Calculated properties

C6H8BrNO in P21/c
functional: hybrid DFT (HSE06)
theoretical minimum direct band gap: 4.96 eV
theoretical Eg^SOC: 4.77 eV

Ba3Al2HfO8 in P-3m1
functional: DFT (r2SCAN)
mean net atomic charge of Ba from Bader analysis: 1.57 e
mean net atomic charge of Al from Bader analysis: 2.54 e
mean net atomic charge of Hf from Bader analysis: 2.71 e
mean net atomic charge of O from Bader analysis: -1.56 e

Fe2Pd5 in C2/c
functional: DFT (r2SCAN)
theoretical band gap: 0.00 eV

CaMn2O4 in I4_1/a
functional: r²SCAN+U
net magnetic moment μ: 1.14 Bohr magnetons per atom

BaHgS2 in Pmc2_1
functional: r²SCAN+rVV10
K0: 42 GPa

Ca2Bi2O7 in Imma
functional: DFT (r2SCAN)
electron effective mass along [010]: 0.29 m0
electron effective mass me* along the c direction: 0.30 m0
effective electron mass in the a direction: 0.33 m0

Ba6Au3Sn in P21/m
functional: DFT (r2SCAN)
volume per atom: 42.9 Å^3/atom

Cs3Bi in Fm-3m
functional: r²SCAN+rVV10
energy above the hull (EAH): 0.0 meV atom⁻¹
cohesive energy per atom: 1.76 eV per atom
ρ_calc: 5.15 g cm⁻³
ΔEf with SOC: -0.529 eV per atom
experimental value: density = 4.92 g/cm³ (β)

Pd(AsF6)Br in P1
functional: r²SCAN+rVV10 shifted to the HSE06 gap
photon energy at which the direct absorption coefficient reaches 10 μm⁻¹: 1.52 eV
ideal solar cell efficiency for a 0.5 μm thick absorber with direct absorption only: 28.6 %

LaNiPtSn2 in P2_1/m
functional: DFT (r2SCAN)
volume per atom: 21.6 Å^3/atom

YFe2B2 in I4/mmm
functional: DFT (r2SCAN)
shear modulus μ: 87.0 GPa
Young's modulus of elasticity: 217 GPa
negative ratio of transverse to axial strain: 0.24
ρ_calc: 6.19 g cm⁻³
bulk modulus (K): 133 GPa
elastic anisotropy index Aᵁ: 2.4

Hf2Ir3Pt3 in Pmmm
functional: DFT (r2SCAN)
n(Hf 5d) per atom summed over filled states: 3.0
centre of gravity of the occupied Hf 5d states with respect to the Fermi energy: -3.73 eV
n(Ir 5d) per atom summed over filled states: 8.0
centre of gravity of the occupied Ir 5d states with respect to the Fermi energy: -3.10 eV
n(Pt 5d) per atom summed over filled states: 8.8
centre of gravity of the occupied Pt 5d states with respect to the Fermi energy: -4.10 eV